DFT results

| Formula | Space group | System | Method | Remark | Computed minimum direct energy gap [eV] |
|---|---|---|---|---|---|
| Rb₂InBiCl₆ | #146 | - | DD-RSH-CAM | - | 3.559 |
| InHCl | I4/mmm | - | DFT-LDA | doubtful: it relaxed to a cell whose proportions differ from the given one's by over 8% | 2.486 |
| magnesium boronitride | #176 | at a pressure of 3 GPa | TASK | - | 3.986 |
| MgCdZnO₃ | #156 | at a pressure of 10 GPa | mBJ | - | 2.223 |